Simulation summary

Task: estimate the r2SCAN result for the (010) surface of beta-Ca2SiO4 (space group P21/c) (ending in half a plane of Ca2O2 over CaO2, Si, 2 O, Si, CaO2 and Ca2O2, from the bulk band edges).
Answer: VBM depth below vacuum 5.03 eV

Task: estimate the r2SCAN result for the (10-10) surface of Rb2TiSi3O9 (space group P63/m) (ending in half a plane of O over O, from the bulk band edges).
Answer: VBM depth below vacuum 6.44 eV

Task: estimate the r2SCAN result for the (010) face of monoclinic Cu₂GeS₃ (terminated by a half layer of Cu₂S₂, with CuGeS₂ beneath, from the bulk band edges).
Answer: VBM depth below vacuum 5.14 eV

Task: estimate the HSE06 result for the (001) face of GaInAg₂Te₄ (space group I4̄2m) (terminated by a half layer of Ag, with 2 Te beneath, from the bulk band edges).
Answer: VBM depth below vacuum 4.94 eV